Computed values

## gaseous WF6(NMe3), name: hexafluoro(trimethylamine)tungsten
binary-encounter-Bethe (BEB) theory on Hartree-Fock orbitals with an ωB97M-V threshold results
remark: not checked against measurements; Hartree-Fock's electronic state may differ from DFT's
electron-impact TICS at 12 eV: 0.0596 Å²
electron-impact TICS at 15 eV: 0.330 Å²
electron-impact TICS at 20 eV: 2.37 Å²
electron-impact TICS at 30 eV: 8.13 Å²
electron-impact TICS at 50 eV: 14.4 Å²
electron-impact TICS at 70 eV: 16.9 Å²

## removal of PF3 from gaseous Rh(CO)(PF3) to leave Rh(CO)
B2GP-PLYP-D3(BJ)//ωB97X-D3(BJ) results
remark: not checked against measurements
BDE(0 K): 1.64 eV

## bare InAs(110), surface As atom (bonded to 3 In; level with the surface's top heavy atom; one of 6 alike)
r2SCAN on r2SCAN+rVV10 geometries results
ground-state QTAIM charge of As: -0.66 e
atoms-in-molecules (AIM) charge on As with the core vacancy present and its charge counted: -0.71 e

## In-Ga-Zn oxide (amorphous, 4:2:3 metal atomic ratio), In atom (bonded to 5 O; 3.09 Å from the defect) at interstitial H (charge -1; as a hydroxyl; nearest metals Ga at 2.2 Å, Zn at 2.2 Å, Ga at 2.5 Å, Zn at 2.6 Å and In at 3.1 Å)
DFT (r2SCAN) results
remark: not checked against measurements; a learned potential made the glass; metals trap two of the electrons, and in HSE06 such forms are almost never as stable as charge +1; includes a lasting rearrangement of the glass; without the cell's charged background, about 0.2 eV higher per unit of positive charge; with the core hole its sign may differ
initial-state ΔBE(In 1s) vs. the In mean in the defect-free film: -0.36 eV
initial-state In 1s core-level shift (CLS) from the same atom's binding energy in the pristine structure: -0.37 eV

## the reaction Al(N(CH3)2)(Cp)* → Al(Cp)* + N(CH3)2* on Al-terminated Al3Ti(110)
RPBE//rev-vdW-DF2 results
E_a from the adsorbed reactant: 0.80 eV

## EtOH adsorbed on bare amorphous InGaZnO4, intact molecule, surface coverage 0.86 nm^-2
RPBE-D3//r2SCAN+rVV10 results
remark: not checked against measurements; one small patch, and a learned potential made the glass
E_slab+ads − E_slab − E_ads,free: -1.45 eV

## a free-standing (001) film of 6 cation layers cut from θ (C2/m) Al2O3, indexed on a 11.8 × 2.9 × 5.6 Å cell, 2×1 cell, with 2 NH3 taken up on each face per 34 Å² cell
r2SCAN+rVV10 results
remark: the same calculation in HSE06 missed its lab check; sensitive to the arrangement of H; the k-mesh can miss a band edge
mean bulk-based ionization potential (IP) of the top and bottom surfaces: 6.12 eV

## CH2CHOH adsorbed on Cu(111)
detailed balance with unit sticking on r2SCAN+rVV10//rev-vdW-DF2 results
remark: the same calculation in rev-vdW-DF2 missed its lab check on binding energies
log10 of the desorption rate constant in s⁻¹ at 200 °C: 9.2
log10 of the desorption rate constant in s⁻¹ at 300 °C: 10.3
log10 of the desorption rate constant in s⁻¹ at 400 °C: 11.1

## IrAl (space group Pm-3m), aluminum vacancy
DFT (PBEsol) results
remark: the same calculation in r2SCAN missed its lab check on diffusion in compounds
migration barrier: 2.44 eV

## the gas-phase ion-pair formation e⁻ + TiCp(OMe)3 → TiCp(OMe)2⁺ + OCH3⁻ + e⁻
PBE0-D3(BJ)//ωB97X-D3(BJ) results
remark: not checked against measurements
E_th (thermochemical, 0 K): 8.36 eV

## NH2/NH-terminated amorphous Si3N4 (4.3 NH2/nm², 4.3 NH/nm²), (1-ethyl-1,4-cyclohexadiene)(ethylbenzene)ruthenium adsorbed on a full inhibitor layer of acetic acid (bound by AcOH + NH2* → C2H3O2* + NH3; 4.3 per nm²), cell footprint 1.16 nm²
transition-state theory on HSE06-D3(BJ)//r2SCAN+rVV10 results
remark: not checked against measurements; crowded by its periodic images; one patch of a glass that a learned potential made; the slab has a lower form; with estimated vibrations
Arrhenius activation energy of molecular desorption at 250 °C: 0.85 eV
base-10 logarithm of the rate constant for desorption of the intact molecule in s⁻¹ at 150 °C: 8.9
base-10 logarithm of the rate constant for desorption of the intact molecule in s⁻¹ at 250 °C: 10.9
base-10 logarithm of the rate constant for desorption of the intact molecule in s⁻¹ at 350 °C: 12.2

## α-quartz SiO2 (space group P3221), C on Si's site, in its lowest form at each charge
DD-r2SCAN results
remark: not checked against measurements
(1+/0) defect level above the top of the valence band: 2.63 eV
rate of change with pressure of E_T − E_V for the (+1/0) level: -101 meV/GPa
pressure coefficient of E_C − ε(+1/0): 230 meV/GPa

## the gas-phase ion-pair formation e⁻ + PtCl2 → PtCl⁺ + Cl⁻ + e⁻
CCSD(T)//ωB97X-D3(BJ) results
remark: not checked against measurements
E_th (thermochemical, 0 K): 9.58 eV

## a shorted capacitor of tetragonal (P4mm) BaTiO3 (001) between Pt(001) electrodes, 16 cation planes thick, ending in TiO2 below and BaO above, fcc Pt strained to fit the film, abrupt single-domain model, polarized toward the top interface, at the interface that the polarization points away from
r2SCAN+rVV10 results
remark: not checked against measurements
number of contacts per unit area between film O and electrode Pt atoms: 12.7 per nm²
shortest O(film)–Pt(electrode) distance: 2.10 Å
mean interfacial bond length between film O and electrode Pt: 2.11 Å
number of contacts per unit area between film Ti and electrode Pt atoms: 25.4 per nm²
shortest Ti(film)–Pt(electrode) distance: 2.94 Å
mean interfacial bond length between film Ti and electrode Pt: 2.94 Å

## unsupported w-AlN(0001) film (P6_3mc, 6 cation layers), 2×2 supercell, 2 Cl⁻ adsorbed on the positive surface and as many H⁺ on the negative surface per 33 Å² cell
HSE06 on r2SCAN+rVV10 geometries results
remark: this method missed its lab check; sensitive to the arrangement of H; the k-mesh can miss a band edge
ionization energy (IE) from the bulk VBM at the face with positive polarization charge: 6.78 eV
depth of the bulk valence band maximum below the vacuum level of the negative polar face: 7.88 eV

## Si(100)-(2×1), with one Cl on each dimer atom, etch step (*Si)SiCl3 + Cl(g) → *Si• + SiCl4(g) (Cl• breaking the last Si-Si back bond; once the site has reacted with 2 Cl2; Ge in place of one of the site's Si neighbours), 1.18 nm² cell
RPBE//r2SCAN+rVV10 results
remark: not checked against measurements; includes the strain of a crowded layer; without the halogen atom's spin-orbit coupling
adsorption energy E_ads prior to reaction, with negative values for exothermic adsorption: -0.14 eV
ΔE_rxn (separated reactants → separated products): -5.92 eV
reaction energy to the adsorbed products, referenced to the separated reactants, excluding desorption: -5.74 eV

## wurtzite Al0.75Sc0.25N alloyed with Y at 16.7% of the cation sites, film orientation (0001), -2% biaxial strain, single quasi-random Al28Sc12Y8N48 supercell, mono-domain
DFT (LDA) results
remark: the same calculation in r2SCAN+rVV10 missed its lab check
piezoelectric modulus d33,f of a laterally clamped film along the surface normal: 10.63 pm/V

## Ta2Si (space group I4/mcm), 0.2 at.% excess Si
PBEsol + dilute-defect thermodynamics results
remark: the same calculation in r2SCAN missed its lab check on diffusion in compounds
Q_eff for basal-plane diffusion via Ta vacancies at 300 °C, E_f + E_m: 4.95 eV
Q_eff for basal-plane diffusion via divacancies at 300 °C, E_f + E_m: 7.35 eV
effective activation energy for Ta interstitial-mediated diffusion in the basal plane at 300 °C (formation + migration): 9.31 eV

## the reaction SiCl2F2* → SiClF2* + Cl* on Ru/Si-terminated CsCl-type RuSi(110)
harmonic transition-state theory on r2SCAN+rVV10//rev-vdW-DF2 results
remark: the same calculation in rev-vdW-DF2 missed its lab check on barriers
log10(k_f/s⁻¹) at 200 °C: 4.7
log10(k_f/s⁻¹) at 300 °C: 5.9
log10(k_f/s⁻¹) at 400 °C: 6.7
log10 of the backward rate constant in site⁻¹ s⁻¹ at 300 °C and unit coverages: -2.1
log10 of the reaction probability per gas-surface collision at 300 °C: -6.8

## zinc-blende GaAs (space group F-43m), O on As's site, in its lowest form at each charge
hybrid DFT (HSE06) results
hydrostatic strain-induced shift in formation energy for charge state q = +1 at ΔV/V = -1.5%, with E_F at the valence band maximum: -94 meV
hydrostatic strain-induced shift in formation energy for charge state q = +1 at ΔV/V = +1.5%, with E_F at the valence band maximum: 87 meV
strain-induced change in formation energy of the defect in charge state +1 with the Fermi level at the valence band maximum, most favourable orientation, (001) biaxial strain of -2%: -85 meV
strain-induced change in formation energy of the defect in charge state +1 with the Fermi level at the valence band maximum, most favourable orientation, (001) biaxial strain of +2%: 253 meV
strain-induced shift in formation energy for the lowest-energy defect orientation, uniaxial stress along [110], -1% strain, q = +1, E_F = E_VBM: -15 meV
strain-induced shift in formation energy for the lowest-energy defect orientation, uniaxial stress along [110], +1% strain, q = +1, E_F = E_VBM: 25 meV

## pristine Ru(0001), C atom (in CH3; bonded to 3 H, and to 3 Ru of the surface; one of 2 alike) of reacted InMe3 (split into CH3In (on Ru) and 2 × CH3 (on Ru)), surface coverage 0.99 nm⁻²
r2SCAN ΔSCF on r2SCAN+rVV10 geometries results
remark: not checked against measurements; other products may be lower
C 1s binding energy shift with respect to C bound to 3 H and one In in gaseous trimethylindium after addition of the adsorbate-free substrate's work function: -0.14 eV
initial-state part of the C 1s shift (relative to C bonded to 3 H and In in gaseous InMe3, after adding the adsorbate-free surface's work function): 2.68 eV
final-state (screening) part of the C 1s shift (relative to C bonded to 3 H and In in gaseous InMe3, after adding the adsorbate-free surface's work function): -2.82 eV

## ordered Hf0.5Zr0.5O2 (space group Pc), lanthanum-for-zirconium substitution, polar orthorhombic phase, Hf and Zr in alternate (001) planes, charge +1, spin 1, about C1 symmetry, nucleus: La with 8 O at 2.29 to 3.00 Å, part of the defect, 4.72 Å from the atom with the most spin
DD-PBE0 on HSE06 geometries results
remark: a lower, rearranged state exists; the defect's images may have set the spin's place
net spin within the atom's Voronoi cell: 0.042 electrons

## an isolated pair of neutral As and Tl atoms, lowest electronic state found, classical scattering by the repulsive part of the potential, by centre-of-mass energy
scalar-relativistic MP2 results
remark: not checked against measurements
σ_MT(E = 100 eV): 4.90 Å²
σ_MT(E = 300 eV): 3.22 Å²

## product complex of the gas-phase protolysis Ru(EtCp)2 + HI → Ru(EtCp)I + EtCpH, singlet; EtCpH: 1-ethylcyclopentadiene
ωB97X-D3(BJ) results
H–C distance (bond formed in the reaction): 1.09 Å
Mayer bond order for the hydrogen–carbon bond established in the course of the reaction: 0.94

## gaseous Mo(EtCp)(CO)2(NO)⁺, doublet, cation of: dicarbonyl(ethylcyclopentadienyl)(nitrosyl)molybdenum
ωB97X-D3(BJ) results
Hirshfeld spin population on each CO ligand: 0.14
Hirshfeld spin population on the nitrosyl ligand: -0.21

## glassy phosphosilicate network of composition Si32P4O74 with 0.125 P atoms per Si, reaction P=O + HF → P(F)-OH of one molecule with one P=O bond, at one 1.46 Å bond picked as typical, with the attacked P bonded to 4 O, and the double bond's O to 1 P
r2SCAN on r2SCAN+rVV10 geometries results
remark: not checked against measurements; the glass is a bond-switching model
energy of the molecular precursor state relative to the gas-phase molecule plus the empty glass: -0.49 eV

## the aqueous cleavage of the B-O bond of [B(OH)F2-OSiH3]⁻ (a cluster model of borosilicate glass) by HF2⁻, 3 further explicit waters, etchant at 1 mol/L, an alternative to the lowest path found, dissociative path
PBE0-D3(BJ)/SMD//B3LYP-D4 results
remark: this method missed its lab check; continuum solvation is poor at so high a charge
Gibbs free energy of activation ΔG‡ at 25 °C for the greatest climb from the reactants or any previously reached minimum: 91.9 kJ mol⁻¹

## HfSiO4 glass, one triplet O2 molecule
r2SCAN+rVV10 results
remark: not checked against measurements; a learned potential made the glass; the search can miss sites where the gas takes an electron or reacts
E(host + gas) − E(host) − E(free gas) at the most stable site (median of 5 cells): -0.35 eV
ZPE-corrected solution energy at the most stable site (relative to the free gas, negative if bound, median of 5 cells): -0.33 eV

## aqueous cleavage of the Si-O bond of Si(OH)-O at a bridgehead of the cage Si(OSiH2O)3SiH (a cluster model of SiO2) by acid hydrolysis with H3O⁺, with 3 extra explicit water molecules and 1 M etchant, via an associative route
LC-ωPBE-D3(BJ)/SMD//B3LYP-D4 results
remark: this method missed its lab check; probably too high, as the hydronium must stay beside the bond
reactant-complex free energy at 25 °C, referenced to the free reactants: 41.3 kJ mol⁻¹
free energy of TS1 (Si–O formation with H transfer) relative to the isolated reactants at 25 °C: 87.2 kJ mol⁻¹
Gibbs free energy of the first intermediate (adduct) relative to the separated reactants at 25 °C: 82.2 kJ mol⁻¹
ΔG of TS2 vs. separated reactants (H transfer, 25 °C): 87.3 kJ mol⁻¹
Gibbs energy ΔG of the 2nd intermediate (addition complex) relative to the infinitely separated reactants at 25 °C: 79.7 kJ mol⁻¹
G_rel of the 3rd TS (Si–O bond scission with H transfer, T = 25 °C, zero at isolated reactants): 88.9 kJ mol⁻¹

## gas-phase reaction Mo(NtBu)2(NMe2)2 → Mo(NtBu)2(NMe2) + NMe2
r2SCAN-D4//PBE0-D3(BJ) results
remark: not checked against measurements
bond dissociation enthalpy at 298 K: 297.6 kJ mol⁻¹

## the reaction CH3Cl* → CH3* + Cl* on Si-terminated tetragonal MoSi2(112)
RPBE//rev-vdW-DF2 results
E_a from the adsorbed reactant: 0.77 eV
E_TS relative to the gas-phase reactant: 0.83 eV

## Co/Si-terminated CoSi(100) with adsorbed SiCl3N(CH3)2
rev-vdW-DF2 results
remark: this method missed its lab check; an adsorbed state has a lower form, perhaps behind a barrier
chemisorption or physisorption energy (negative if bound): -1.02 eV
formation energy against CH4(g), NH3(g), SiH4(g), HCl(g) and H2(g): -2.10 eV